H3PO4(aq) + Zr(OH)3(OSiF3)(aq) → SiF3(OP(O)(OH)2)(aq) + Zr(OH)4(aq) (1 M undissociated species in pure water, implicit solvent only) was studied in ωB97M-V/SMD//B3LYP-D4 (remark: checked against only a few measurements), where its G(products) − G(reactants) at 25 °C equals 50.3 kJ/mol and its electronic reaction energy ΔE equals 57.9 kJ/mol. Within ωB97M-V/C-PCM//B3LYP-D4, the process Si(OH)(CH3)2(OSiH3) + H2O2 → Si(OH)(CH3)2(OOH) + SiH3(OH) in the aqueous phase (1 M undissociated species in pure water, implicit solvent only) (remark: checked against only a few measurements) is found to have a G(products) − G(reactants) at 25 °C of 23.1 kJ/mol. the process Br2 + AlCl2(NH2)(H2O) → NH2Br + AlBrCl2(H2O) in the aqueous phase (1 M undissociated species in pure water, implicit solvent only) was studied in ωB97M-V/C-PCM//B3LYP-D4 (remark: checked against only a few measurements), where its G(products) − G(reactants) at 25 °C equals 62.5 kJ/mol. Within PBE0-D3(BJ)/SMD//B3LYP-D4, the process Si(CH3)3(NHSiF3) + H2O → Si(CH3)3(NH2) + SiF3(OH) in the aqueous phase (1 M undissociated species in pure water, implicit solvent only) (remark: checked against only a few measurements) is found to have a G(products) − G(reactants) at 25 °C of -16.1 kJ/mol.